| compound | space group | case | method | remark | result |
|---|---|---|---|---|---|
| Pd5ZrAs | P4/mmm | - | MGGAC | - | D(E) averaged from about 0.4 eV below to about 0.4 eV above E_F 0.363 states/eV per atom |
| ordered HfS1.5Te0.5 | Pm | - | rev-vdW-DF2 | - | E_form -1.6 eV atom⁻¹ |
| LaZnAl | C2/m | (100) surface, 7.6 Å film | LDA | doubtful: it includes the strain energy of another functional's geometry | surface formation energy 1.3 J/m2 |
| PtIr3Zr2Si4 | C222 | - | LDA | - | D(E) averaged from about 0.4 eV below to about 0.4 eV above E_F 0.393 states/eV per atom |